Relaxed structures from a DFT study of Ta on Si's site at the C core of the basal 90° Shockley partial in SiC (P63mc)

They can include metastable forms and reference structures, such as a clean host or a free molecule. Learned potentials proposed many of the starting structures, and made any amorphous part.

The defect in the dipole's cell (C448Si447Ta, charge +1), relaxed in r2SCAN:
896
Lattice="19.5527 -20.1928 -1.5565 17.7566 20.1928 1.5522 0 0 12.3107" pbc="T T T"
Si 8.982 -2.391 -0.177
C 8.893 -5.506 -0.06
C 17.577 -17.965 -0.017
Si 19.364 -17.34 -0.014
C 19.454 -15.449 -0.014
Si 15.937 -14.794 -0.013
Si 21.239 -14.82 -0.016
C 15.97 -12.905 -0.013
C 21.283 -12.92 -0.016
Si 14.205 -12.275 -0.012
Si 19.51 -12.286 -0.014
Si 24.853 -12.304 -0.022
C 14.205 -10.402 -0.012
C 19.521 -10.395 -0.012
C 24.866 -10.396 -0.015
Si 12.43 -9.792 -0.013
Si 17.742 -9.765 -0.011
Si 23.083 -9.753 -0.013
Si 28.434 -9.758 -0.016
C 12.413 -7.918 -0.017
C 17.721 -7.873 -0.01
C 23.076 -7.844 -0.01
C 28.442 -7.83 -0.009
Si 8.886 -7.358 -0.033
Si 14.173 -7.284 -0.011
Si 19.49 -7.24 -0.009
Si 24.858 -7.196 -0.009
Si 30.234 -7.204 -0.017
C 14.132 -5.406 -0.007
C 19.437 -5.35 -0.007
C 24.829 -5.285 -0.003
C 30.26 -5.288 -0.021
Si 10.65 -4.891 -0.016
Si 5.406 -4.817 -0.014
Si 15.878 -4.749 -0.005
Si 21.202 -4.705 -0.008
Si 32.079 -4.689 -0.013
Si 26.618 -4.617 0.031
C 10.657 -3.057 -0.004
C 5.481 -2.899 -0.007
C 15.777 -2.857 0.002
C 21.087 -2.811 -0.01
C 32.161 -2.784 -0.018
Si 3.739 -2.275 0.005
Si 13.995 -2.255 0.005
Si 19.268 -2.198 -0.004
Si 24.641 -2.115 0.012
Si 30.372 -2.107 -0.03
C 3.9 -0.395 0.035
C 13.789 -0.366 0.029
C 19.057 -0.312 -0.001
C 36.002 -0.305 -0.01
C 26.563 -2.684 0.091
Si 12.001 0.229 0.073
Ta 5.891 0.205 0.201
Si 27.168 0.537 0.371
Si 9.425 0.198 1.224
C 8.092 -3.037 1.378
Si 25.078 0.535 1.404
C 8.967 2.092 1.417
C 20.228 -17.98 1.528
Si 22.032 -17.358 1.534
C 22.119 -15.465 1.524
C 16.805 -15.432 1.524
Si 18.581 -14.806 1.524
Si 23.915 -14.841 1.523
C 13.326 -12.882 1.527
C 18.623 -12.912 1.524
C 23.953 -12.935 1.52
Si 16.855 -12.28 1.525
Si 22.176 -12.291 1.523
C 11.55 -10.411 1.527
C 16.86 -10.398 1.526
C 22.191 -10.393 1.525
C 27.54 -10.407 1.522
Si 9.774 -9.81 1.525
Si 15.085 -9.777 1.527
Si 20.408 -9.76 1.527
Si 25.761 -9.751 1.524
C 9.766 -7.944 1.513
C 15.064 -7.894 1.527
C 20.391 -7.861 1.53
C 25.762 -7.831 1.529
Si 11.533 -7.33 1.527
Si 16.825 -7.257 1.53
Si 22.167 -7.224 1.529
Si 27.549 -7.186 1.534
C 6.26 -5.453 1.519
C 11.513 -5.468 1.531
C 16.774 -5.371 1.533
C 22.119 -5.33 1.532
C 27.556 -5.267 1.546
Si 8.039 -4.889 1.464
Si 13.247 -4.79 1.532
Si 18.528 -4.726 1.533
Si 23.892 -4.675 1.534
Si 29.383 -4.655 1.532
C 2.875 -2.883 1.548
C 13.174 -2.898 1.544
C 18.414 -2.833 1.535
C 23.775 -2.781 1.536
C 29.453 -2.759 1.532
Si 11.407 -2.316 1.531
Si 16.614 -2.217 1.543
Si 21.939 -2.175 1.534
Si 33.112 -2.174 1.525
C 21.693 -0.293 1.531
C 33.356 -0.281 1.499
Si 19.895 0.328 1.541
Si 35.153 0.336 1.521
Si 29.923 0.395 1.523
C 3.351 2.19 1.541
C 19.725 2.221 1.543
Si 10.762 2.759 1.52
Si 16.158 2.822 1.547
Si 21.47 2.865 1.541
Si 31.855 2.894 1.542
C 5.247 4.71 1.533
C 10.69 4.66 1.531
C 16.069 4.713 1.543
C 21.396 4.75 1.546
C 31.92 4.78 1.542
Si 7.063 5.318 1.508
Si 12.475 5.318 1.54
Si 17.84 5.355 1.543
Si 28.425 5.458 1.548
C 7.078 7.233 1.526
C 12.445 7.227 1.541
C 17.799 7.251 1.543
C 23.119 7.283 1.548
C 28.426 7.322 1.543
Si 10.658 7.859 1.538
Si 16.014 7.87 1.543
Si 21.342 7.886 1.545
Si 26.651 7.914 1.549
C 10.659 9.775 1.541
C 16.007 9.764 1.544
C 21.329 9.766 1.543
C 26.644 9.777 1.539
Si 14.229 10.402 1.543
Si 19.558 10.394 1.543
Si 24.868 10.381 1.541
C 14.25 12.309 1.546
C 19.571 12.287 1.544
C 24.867 12.252 1.537
Si 16.038 12.928 1.546
Si 21.347 12.895 1.542
C 16.093 14.823 1.548
C 21.387 14.784 1.543
Si 17.886 15.445 1.548
Si 16.248 17.993 1.549
Si 6.399 -2.392 1.551
Si 27.659 -2.092 1.607
C 11.17 -0.423 1.596
C 1.317 -0.32 1.554
C 16.394 -0.331 1.56
Si 3.104 0.3 1.574
Si 14.575 0.284 1.585
C 14.384 2.178 1.552
C 30.082 2.288 1.557
C 24.91 2.387 1.552
Si 5.169 2.825 1.556
Si 26.661 2.991 1.602
C 26.664 4.847 1.574
Si 23.147 5.403 1.552
C 17.999 17.344 1.552
C 28.154 -0.239 1.737
C 6.905 -0.546 1.859
C 8.35 -0.562 2.543
Si 8.843 -2.385 2.932
Si 8.886 -7.346 3.049
C 8.884 -5.484 3.027
Si 24.682 -2.119 3.045
C 24.41 -0.237 3.001
C 30.817 -0.249 3.013
Si 22.554 0.36 3.05
Si 7.951 2.726 2.976
C 7.956 4.643 3.026
C 17.572 -17.964 3.062
Si 19.36 -17.338 3.065
C 19.451 -15.447 3.063
Si 15.947 -14.781 3.064
Si 21.237 -14.819 3.062
C 15.977 -12.897 3.065
C 21.282 -12.919 3.061
Si 14.208 -12.277 3.067
Si 19.509 -12.286 3.064
Si 24.855 -12.306 3.057
C 14.207 -10.405 3.067
C 19.52 -10.395 3.066
C 24.867 -10.397 3.062
Si 12.433 -9.797 3.065
Si 17.741 -9.766 3.067
Si 23.084 -9.754 3.065
Si 28.434 -9.757 3.064
C 12.419 -7.928 3.062
C 17.72 -7.874 3.068
C 23.076 -7.844 3.068
C 28.442 -7.83 3.073
Si 14.175 -7.285 3.065
Si 19.489 -7.241 3.069
Si 24.858 -7.198 3.068
Si 30.234 -7.204 3.075
C 14.135 -5.408 3.067
C 19.435 -5.352 3.072
C 24.832 -5.289 3.069
C 30.261 -5.289 3.083
Si 5.409 -4.827 3.071
Si 10.63 -4.843 3.055
Si 15.877 -4.747 3.073
Si 21.2 -4.707 3.071
Si 32.085 -4.697 3.073
Si 26.621 -4.62 3.075
C 10.597 -2.952 3.065
C 5.498 -2.942 3.08
C 15.774 -2.853 3.08
C 21.08 -2.816 3.071
C 32.18 -2.802 3.077
C 26.571 -2.688 3.078
Si 3.783 -2.256 3.078
Si 13.986 -2.25 3.089
Si 19.265 -2.199 3.075
Si 30.41 -2.111 3.069
C 3.986 -0.352 3.091
C 13.704 -0.367 3.144
C 19.047 -0.315 3.074
C 35.991 -0.302 3.075
Si 0.485 0.323 3.096
Si 17.25 0.311 3.087
Si 32.559 0.361 3.05
C 6.069 2.139 3.063
C 11.666 2.119 3.09
C 17.072 2.204 3.083
C 22.354 2.247 3.082
C 32.709 2.255 3.074
C 27.525 2.377 3.148
Si 13.459 2.783 3.092
Si 18.827 2.843 3.08
Si 24.07 2.929 3.102
Si 34.481 2.872 3.073
Si 29.275 2.999 3.092
C 13.379 4.681 3.081
C 18.742 4.73 3.081
C 24.03 4.801 3.101
C 29.299 4.851 3.082
Si 9.764 5.284 3.066
Si 15.16 5.336 3.083
Si 20.502 5.373 3.083
Si 25.782 5.444 3.107
Si 31.069 5.436 3.08
C 9.759 7.21 3.074
C 15.123 7.239 3.082
C 20.463 7.263 3.083
C 25.77 7.311 3.091
Si 7.98 7.868 3.069
Si 13.335 7.862 3.082
Si 18.684 7.877 3.082
Si 23.994 7.902 3.086
Si 29.31 7.918 3.082
C 13.332 9.767 3.083
C 18.672 9.765 3.082
C 23.984 9.771 3.081
Si 11.554 10.421 3.081
Si 16.898 10.398 3.082
Si 22.211 10.388 3.081
C 11.568 12.344 3.084
C 16.917 12.296 3.084
C 22.217 12.271 3.08
Si 18.697 12.913 3.084
Si 23.991 12.864 3.075
Si 13.365 12.951 3.083
C 18.749 14.804 3.086
C 13.41 14.851 3.084
Si 20.53 15.416 3.089
Si 15.218 15.466 3.086
C 15.325 17.365 3.087
Si 18.896 17.972 3.096
Si 11.831 0.218 3.193
Si 5.782 0.255 3.178
Si 27.873 0.564 3.443
Si 8.369 0.21 4.329
C 8.064 -3.013 4.509
Si 29.966 0.541 4.471
C 8.8 2.08 4.507
C 20.228 -17.978 4.601
Si 22.03 -17.356 4.604
C 22.118 -15.463 4.598
C 16.803 -15.434 4.603
Si 18.58 -14.807 4.603
Si 23.916 -14.842 4.593
C 13.323 -12.889 4.606
C 18.622 -12.912 4.603
C 23.953 -12.935 4.594
Si 16.855 -12.28 4.605
Si 22.177 -12.291 4.6
C 11.55 -10.411 4.604
C 16.86 -10.397 4.606
C 22.191 -10.393 4.603
C 27.539 -10.408 4.599
Si 9.774 -9.812 4.601
Si 15.084 -9.775 4.606
Si 20.408 -9.759 4.605
Si 25.761 -9.75 4.602
C 9.767 -7.947 4.588
C 15.063 -7.891 4.606
C 20.393 -7.859 4.607
C 25.761 -7.829 4.607
Si 11.532 -7.328 4.593
Si 16.825 -7.256 4.608
Si 22.17 -7.221 4.607
Si 27.544 -7.177 4.612
C 6.259 -5.464 4.601
C 11.512 -5.463 4.589
C 16.773 -5.371 4.611
C 22.126 -5.325 4.609
C 27.534 -5.243 4.625
Si 8.025 -4.876 4.564
Si 13.254 -4.801 4.608
Si 18.528 -4.726 4.611
Si 23.903 -4.668 4.607
Si 29.337 -4.604 4.608
C 2.891 -2.865 4.618
C 13.189 -2.92 4.619
C 18.413 -2.834 4.614
C 23.809 -2.766 4.599
C 29.335 -2.63 4.604
Si 11.427 -2.37 4.636
Si 6.384 -2.304 4.617
Si 16.615 -2.217 4.619
Si 21.95 -2.172 4.603
Si 33.123 -2.174 4.608
C 1.361 -0.318 4.633
C 16.408 -0.331 4.626
C 21.693 -0.293 4.58
C 33.356 -0.282 4.605
Si 14.601 0.286 4.644
Si 19.893 0.328 4.603
Si 35.15 0.338 4.615
Si 25.118 0.387 4.6
C 3.367 2.188 4.627
C 14.4 2.18 4.625
C 19.721 2.22 4.618
C 24.957 2.285 4.633
C 30.139 2.391 4.62
Si 10.692 2.688 4.602
Si 5.196 2.792 4.63
Si 16.165 2.825 4.622
Si 21.463 2.865 4.618
Si 31.889 2.937 4.616
C 10.657 4.62 4.611
C 5.255 4.691 4.612
C 16.074 4.714 4.62
C 21.394 4.751 4.622
C 26.662 4.834 4.649
C 31.94 4.809 4.617
Si 7.065 5.3 4.588
Si 12.457 5.298 4.617
Si 17.843 5.356 4.621
Si 23.141 5.416 4.628
Si 28.425 5.447 4.631
C 7.08 7.224 4.603
C 12.437 7.216 4.618
C 17.8 7.252 4.621
C 23.115 7.291 4.625
C 28.426 7.316 4.623
Si 10.655 7.857 4.614
Si 16.015 7.87 4.62
Si 21.34 7.889 4.622
Si 26.651 7.913 4.627
C 10.658 9.774 4.618
C 16.007 9.765 4.621
C 21.328 9.767 4.62
C 26.644 9.774 4.617
Si 14.23 10.405 4.62
Si 19.557 10.394 4.621
Si 24.869 10.382 4.618
C 14.25 12.311 4.622
C 19.571 12.286 4.622
C 24.868 12.255 4.613
Si 16.039 12.929 4.623
Si 21.346 12.893 4.621
C 16.093 14.824 4.624
C 21.389 14.776 4.623
Si 17.886 15.447 4.626
C 17.997 17.347 4.632
Si 16.245 17.993 4.629
Si 27.378 -2.064 4.673
C 6.609 -0.403 4.699
Si 3.178 0.299 4.658
Si 26.668 2.973 4.676
C 11.031 -0.539 4.845
C 26.892 -0.233 4.799
C 9.495 -0.558 5.543
Si 8.983 -2.391 5.983
C 17.575 -17.965 6.136
Si 19.363 -17.339 6.139
C 19.453 -15.447 6.14
Si 15.937 -14.794 6.142
Si 21.238 -14.819 6.138
C 15.97 -12.905 6.143
C 21.283 -12.919 6.139
Si 14.205 -12.275 6.143
Si 19.51 -12.285 6.141
Si 24.853 -12.304 6.132
C 14.205 -10.402 6.143
C 19.521 -10.395 6.143
C 24.866 -10.396 6.139
Si 12.43 -9.793 6.143
Si 17.742 -9.764 6.144
Si 23.083 -9.753 6.142
Si 28.434 -9.758 6.138
C 12.413 -7.918 6.14
C 17.721 -7.872 6.146
C 23.076 -7.844 6.145
C 28.442 -7.83 6.146
Si 8.885 -7.358 6.124
Si 14.173 -7.284 6.146
Si 19.49 -7.24 6.146
Si 24.858 -7.196 6.146
Si 30.234 -7.204 6.138
C 8.892 -5.507 6.099
C 19.437 -5.35 6.149
C 30.259 -5.288 6.134
Si 10.649 -4.892 6.141
Si 5.408 -4.817 6.136
Si 21.202 -4.705 6.147
Si 32.078 -4.689 6.143
C 5.491 -2.926 6.139
C 21.087 -2.811 6.145
C 32.16 -2.784 6.137
Si 30.371 -2.107 6.125
C 24.233 -0.261 6.104
C 36.008 -0.304 6.144
C 30.638 -0.216 6.078
Si 22.489 0.351 6.13
Si 32.489 0.372 6.122
C 11.692 2.12 6.145
Si 7.957 2.728 6.092
C 7.959 4.647 6.125
Si 9.763 5.287 6.144
Si 7.979 7.867 6.145
C 14.133 -5.407 6.15
C 24.829 -5.285 6.152
Si 15.878 -4.749 6.151
Si 26.618 -4.617 6.186
C 10.658 -3.06 6.154
C 15.777 -2.857 6.159
C 26.563 -2.684 6.247
Si 13.996 -2.255 6.163
Si 3.788 -2.241 6.162
Si 19.268 -2.198 6.151
Si 24.641 -2.115 6.168
C 13.79 -0.367 6.187
C 4.055 -0.345 6.217
C 19.057 -0.312 6.154
Si 12 0.228 6.232
Si 0.493 0.323 6.159
Si 17.245 0.311 6.168
C 6.098 2.143 6.179
C 17.07 2.204 6.164
C 22.345 2.246 6.152
C 32.696 2.257 6.153
C 27.514 2.354 6.227
Si 13.471 2.796 6.155
Si 18.827 2.841 6.16
Si 24.065 2.934 6.155
Si 29.266 2.947 6.175
Si 34.476 2.87 6.154
C 13.384 4.688 6.156
C 18.742 4.729 6.16
C 24.028 4.803 6.159
C 29.293 4.82 6.168
Si 15.163 5.339 6.157
Si 20.502 5.372 6.161
Si 25.782 5.442 6.181
Si 31.062 5.425 6.159
C 9.76 7.212 6.152
C 15.125 7.24 6.158
C 20.464 7.262 6.161
C 25.769 7.31 6.168
Si 13.336 7.861 6.156
Si 18.684 7.877 6.16
Si 23.994 7.902 6.164
Si 29.31 7.919 6.16
C 13.334 9.765 6.158
C 18.672 9.765 6.16
C 23.984 9.77 6.158
Si 11.556 10.416 6.158
Si 16.898 10.398 6.16
Si 22.211 10.387 6.159
C 11.574 12.332 6.162
C 16.918 12.297 6.161
C 22.218 12.268 6.159
Si 13.368 12.948 6.163
Si 18.698 12.916 6.161
Si 23.992 12.861 6.155
C 13.416 14.848 6.166
C 18.752 14.808 6.163
Si 20.537 15.426 6.163
Si 15.221 15.465 6.165
C 15.33 17.363 6.167
Si 18.909 17.978 6.171
Si 5.93 0.249 6.277
Si 27.168 0.538 6.526
Si 9.423 0.207 7.363
C 8.073 -3.029 7.526
Si 8.031 -4.882 7.617
Si 25.078 0.535 7.56
C 8.971 2.097 7.569
C 20.225 -17.979 7.68
Si 22.029 -17.356 7.679
C 22.117 -15.463 7.678
C 16.805 -15.432 7.68
Si 18.581 -14.806 7.679
Si 23.914 -14.838 7.667
C 13.326 -12.883 7.683
C 18.623 -12.912 7.68
C 23.952 -12.933 7.672
Si 16.855 -12.28 7.681
Si 22.176 -12.29 7.678
C 11.549 -10.411 7.683
C 16.86 -10.398 7.682
C 22.19 -10.392 7.681
C 27.54 -10.406 7.677
Si 9.773 -9.81 7.681
Si 15.085 -9.777 7.683
Si 20.407 -9.76 7.682
Si 25.761 -9.751 7.679
C 9.766 -7.944 7.67
C 15.064 -7.894 7.683
C 20.391 -7.861 7.685
C 25.762 -7.831 7.684
Si 11.532 -7.328 7.684
Si 16.826 -7.257 7.685
Si 22.167 -7.224 7.685
Si 27.549 -7.186 7.689
C 6.257 -5.457 7.673
C 11.511 -5.466 7.689
C 16.774 -5.371 7.689
C 22.119 -5.33 7.687
C 27.556 -5.267 7.702
Si 13.246 -4.789 7.688
Si 18.529 -4.726 7.688
Si 23.892 -4.675 7.689
Si 29.383 -4.655 7.687
C 2.885 -2.872 7.691
C 13.171 -2.897 7.701
C 18.415 -2.833 7.691
C 23.775 -2.781 7.691
C 29.453 -2.759 7.687
Si 6.375 -2.361 7.68
Si 11.403 -2.313 7.688
Si 16.614 -2.217 7.699
Si 21.939 -2.174 7.689
Si 33.112 -2.174 7.679
C 1.338 -0.317 7.698
C 16.395 -0.331 7.716
C 21.693 -0.293 7.686
C 33.354 -0.281 7.651
Si 3.14 0.304 7.707
Si 14.577 0.285 7.741
Si 19.895 0.328 7.697
Si 35.151 0.337 7.672
Si 29.923 0.395 7.678
C 3.35 2.195 7.698
C 14.385 2.178 7.707
C 19.726 2.221 7.698
C 30.081 2.288 7.713
C 24.91 2.386 7.707
Si 5.176 2.806 7.688
Si 10.759 2.762 7.672
Si 16.158 2.822 7.702
Si 21.47 2.865 7.696
Si 31.855 2.894 7.697
C 5.247 4.702 7.686
C 10.69 4.662 7.686
C 16.07 4.713 7.698
C 21.396 4.75 7.701
C 26.664 4.847 7.729
C 31.92 4.78 7.697
Si 7.057 5.315 7.661
Si 12.474 5.319 7.695
Si 17.84 5.355 7.698
Si 23.147 5.403 7.707
Si 28.425 5.457 7.703
C 7.077 7.233 7.681
C 12.445 7.228 7.696
C 17.799 7.251 7.699
C 23.119 7.283 7.703
C 28.426 7.322 7.698
Si 10.657 7.857 7.692
Si 16.014 7.87 7.698
Si 21.342 7.886 7.7
Si 26.651 7.914 7.704
C 10.658 9.774 7.696
C 16.007 9.765 7.699
C 21.329 9.765 7.698
C 26.644 9.776 7.695
Si 14.23 10.403 7.698
Si 19.558 10.394 7.699
Si 24.868 10.38 7.697
C 24.867 12.25 7.692
C 14.251 12.309 7.701
C 19.572 12.286 7.699
Si 16.039 12.928 7.701
Si 21.347 12.895 7.697
C 16.094 14.823 7.703
C 21.389 14.78 7.698
Si 17.888 15.447 7.702
C 18.002 17.345 7.706
Si 16.251 17.994 7.704
Si 27.659 -2.092 7.762
C 11.165 -0.421 7.757
Si 26.661 2.991 7.757
C 6.754 -0.522 7.908
C 28.154 -0.239 7.893
C 8.282 -0.524 8.624
Si 8.813 -2.36 9.065
Si 7.948 2.73 9.12
C 17.572 -17.965 9.217
Si 19.36 -17.339 9.218
C 19.451 -15.448 9.218
Si 15.948 -14.781 9.22
Si 21.237 -14.819 9.216
C 15.977 -12.897 9.221
C 21.282 -12.919 9.217
Si 14.208 -12.277 9.223
Si 19.509 -12.286 9.219
Si 24.854 -12.305 9.21
C 14.207 -10.405 9.222
C 19.52 -10.395 9.221
C 24.867 -10.397 9.217
Si 12.433 -9.797 9.221
Si 17.741 -9.766 9.222
Si 23.084 -9.753 9.22
Si 28.434 -9.757 9.219
C 12.42 -7.927 9.217
C 17.72 -7.874 9.224
C 23.076 -7.844 9.223
C 28.442 -7.83 9.229
Si 8.884 -7.343 9.204
Si 14.175 -7.285 9.22
Si 19.489 -7.241 9.224
Si 24.858 -7.198 9.223
Si 30.234 -7.204 9.23
C 8.879 -5.48 9.18
C 14.135 -5.407 9.222
C 19.436 -5.352 9.227
C 24.832 -5.289 9.225
C 30.262 -5.288 9.238
Si 5.405 -4.826 9.219
Si 10.622 -4.834 9.209
Si 15.877 -4.747 9.228
Si 21.2 -4.707 9.226
Si 32.085 -4.697 9.228
Si 26.621 -4.62 9.231
C 5.488 -2.942 9.224
C 10.576 -2.937 9.217
C 15.773 -2.853 9.236
C 21.081 -2.815 9.227
C 32.18 -2.802 9.232
C 26.571 -2.688 9.234
Si 3.774 -2.254 9.228
Si 13.985 -2.248 9.244
Si 19.266 -2.199 9.231
Si 24.682 -2.119 9.2
Si 30.41 -2.111 9.224
C 19.047 -0.315 9.229
C 35.987 -0.302 9.221
C 24.41 -0.237 9.157
C 30.817 -0.249 9.168
Si 0.479 0.323 9.231
Si 17.251 0.312 9.243
Si 22.554 0.36 9.205
Si 32.559 0.361 9.204
C 6.067 2.135 9.214
C 11.668 2.122 9.243
C 17.072 2.205 9.239
C 22.354 2.247 9.237
C 32.708 2.255 9.229
Si 13.461 2.785 9.246
Si 18.827 2.844 9.235
Si 34.481 2.872 9.228
Si 29.275 2.999 9.248
C 7.955 4.646 9.179
C 13.38 4.683 9.236
C 18.742 4.731 9.237
C 29.299 4.851 9.238
Si 9.764 5.285 9.219
Si 15.161 5.337 9.238
Si 20.502 5.373 9.238
Si 31.069 5.436 9.236
C 9.759 7.211 9.23
C 15.123 7.239 9.237
C 20.463 7.263 9.238
C 25.77 7.311 9.247
Si 7.98 7.869 9.223
Si 13.336 7.863 9.236
Si 18.684 7.877 9.237
Si 23.994 7.902 9.242
Si 29.31 7.917 9.238
C 13.332 9.768 9.238
C 18.672 9.765 9.237
C 23.984 9.77 9.237
Si 11.554 10.421 9.236
Si 16.898 10.398 9.237
Si 22.211 10.388 9.236
C 11.568 12.344 9.239
C 16.918 12.297 9.239
C 22.217 12.27 9.235
Si 18.698 12.915 9.238
Si 23.991 12.864 9.23
Si 13.365 12.951 9.238
C 18.752 14.806 9.24
C 13.41 14.851 9.239
Si 20.535 15.423 9.237
Si 15.218 15.466 9.24
C 15.324 17.365 9.239
Si 18.904 17.977 9.244
C 3.964 -0.352 9.253
C 13.704 -0.365 9.3
Si 11.832 0.222 9.347
Si 5.749 0.254 9.262
C 27.525 2.377 9.304
Si 24.07 2.929 9.257
C 24.03 4.801 9.257
Si 25.782 5.444 9.263
Si 27.873 0.564 9.598
Si 8.38 0.232 10.436
Si 29.967 0.54 10.627
Si 23.914 -14.839 10.745
C 23.953 -12.934 10.75
C 9.767 -7.946 10.741
Si 11.531 -7.326 10.747
C 11.51 -5.459 10.741
Si 8.024 -4.874 10.716
C 8.057 -3.005 10.66
C 21.694 -0.293 10.736
C 8.804 2.093 10.654
Si 7.067 5.305 10.739
C 20.227 -17.98 10.757
Si 22.028 -17.355 10.756
C 22.118 -15.464 10.754
C 16.803 -15.435 10.759
Si 18.581 -14.808 10.759
C 13.322 -12.889 10.762
C 18.623 -12.913 10.759
Si 16.855 -12.28 10.761
Si 22.176 -12.291 10.755
C 11.55 -10.411 10.76
C 16.86 -10.397 10.762
C 22.191 -10.393 10.758
C 27.539 -10.408 10.754
Si 9.774 -9.811 10.755
Si 15.085 -9.775 10.761
Si 20.408 -9.759 10.76
Si 25.761 -9.75 10.757
C 15.063 -7.891 10.761
C 20.393 -7.859 10.762
C 25.761 -7.829 10.762
Si 16.825 -7.256 10.763
Si 22.17 -7.221 10.762
Si 27.544 -7.177 10.768
C 6.256 -5.455 10.757
C 16.773 -5.371 10.766
C 22.126 -5.325 10.764
C 27.534 -5.243 10.78
Si 13.252 -4.8 10.761
Si 18.528 -4.726 10.766
Si 23.903 -4.668 10.762
Si 29.338 -4.604 10.764
C 2.876 -2.879 10.763
C 13.184 -2.918 10.771
C 18.413 -2.833 10.77
C 23.809 -2.766 10.755
C 29.336 -2.63 10.76
Si 11.42 -2.365 10.786
Si 6.37 -2.333 10.752
Si 16.616 -2.217 10.774
Si 21.951 -2.172 10.759
Si 33.123 -2.175 10.762
Si 27.378 -2.064 10.829
C 6.609 -0.422 10.783
C 1.324 -0.318 10.774
C 16.409 -0.331 10.781
C 33.356 -0.282 10.76
Si 3.121 0.299 10.781
Si 14.603 0.288 10.799
Si 19.893 0.328 10.758
Si 35.15 0.337 10.767
Si 25.118 0.387 10.756
C 3.36 2.188 10.778
C 14.401 2.181 10.78
C 19.721 2.22 10.773
C 24.957 2.285 10.788
C 30.14 2.39 10.776
Si 10.7 2.695 10.754
Si 5.187 2.809 10.751
Si 16.166 2.825 10.778
Si 21.463 2.865 10.773
Si 31.889 2.937 10.771
Si 26.668 2.973 10.831
C 10.66 4.625 10.765
C 5.252 4.702 10.76
C 16.074 4.715 10.776
C 21.394 4.751 10.777
C 26.662 4.834 10.805
C 31.94 4.809 10.773
Si 12.459 5.3 10.771
Si 17.843 5.357 10.776
Si 23.141 5.416 10.783
Si 28.425 5.447 10.786
C 7.081 7.226 10.758
C 12.438 7.218 10.773
C 17.8 7.252 10.776
C 23.115 7.291 10.78
C 28.426 7.316 10.779
Si 10.656 7.86 10.769
Si 16.015 7.871 10.775
Si 21.34 7.889 10.778
Si 26.651 7.913 10.783
C 10.659 9.775 10.773
C 16.007 9.765 10.776
C 21.327 9.767 10.776
C 26.643 9.775 10.773
Si 14.23 10.405 10.776
Si 19.556 10.394 10.776
Si 24.869 10.383 10.774
C 14.25 12.312 10.777
C 19.57 12.285 10.777
C 24.867 12.257 10.77
Si 16.038 12.929 10.777
Si 21.345 12.892 10.774
C 16.092 14.824 10.779
C 21.387 14.775 10.774
Si 17.886 15.447 10.778
C 17.996 17.347 10.78
Si 16.244 17.993 10.779
C 11.026 -0.534 10.998
C 26.893 -0.232 10.954
C 9.481 -0.556 11.679
C 30.64 -0.216 12.233
Si 7.989 2.757 12.243
C 24.233 -0.261 12.26
Si 0.482 0.322 12.314
Si 17.245 0.311 12.323
Si 22.49 0.351 12.286
Si 32.491 0.371 12.278
C 11.692 2.122 12.3
C 6.119 2.23 12.315
C 17.069 2.204 12.319
C 22.345 2.246 12.308
C 32.697 2.256 12.309
Si 13.472 2.797 12.31
Si 18.827 2.841 12.315
Si 24.065 2.934 12.31
Si 29.267 2.947 12.33
Si 34.477 2.868 12.31
C 7.971 4.663 12.279
C 13.384 4.689 12.312
C 18.742 4.729 12.315
C 24.028 4.803 12.315
C 29.293 4.82 12.323
Si 9.772 5.296 12.299
Si 15.164 5.34 12.313
Si 20.502 5.372 12.317
Si 25.782 5.442 12.337
Si 31.062 5.425 12.314
C 9.763 7.218 12.307
C 15.125 7.24 12.313
C 20.463 7.262 12.317
C 25.769 7.31 12.323
Si 7.981 7.869 12.301
Si 13.337 7.861 12.311
Si 18.684 7.877 12.316
Si 23.994 7.902 12.319
Si 29.31 7.919 12.315
C 13.334 9.766 12.313
C 18.672 9.765 12.315
C 23.983 9.771 12.314
Si 11.556 10.416 12.313
Si 16.898 10.397 12.315
Si 22.211 10.388 12.314
C 11.574 12.333 12.317
C 16.917 12.296 12.317
C 22.217 12.271 12.314
Si 13.368 12.948 12.318
Si 18.696 12.914 12.316
Si 23.99 12.864 12.311
C 13.416 14.848 12.321
C 18.748 14.805 12.317
Si 20.53 15.418 12.313
Si 15.221 15.465 12.319
C 15.331 17.363 12.321
Si 18.896 17.975 12.32
C 27.514 2.354 12.382
